We ran PBEsol on a substitutional copper impurity at the magnesium site in Mg2AuAg [P4/mmm] (1 out of 16) and found that its DOS within ~0.4 eV of E_F is 0.276 states/eV per atom.

When BaPtGaSnGe [Aem2] is calculated with TM, the DOS within ~0.4 eV of E_F is 0.364 states/eV per atom.